Substitutional Pd on the Rh site (Pd_Rh) in BaRhPt2Ga4 in R-3m, No. 166 (sublattice concentration 1/4) was studied in BEEF-vdW, where its density of states within about 0.4 eV of the Fermi level equals 0.425 states/eV per atom.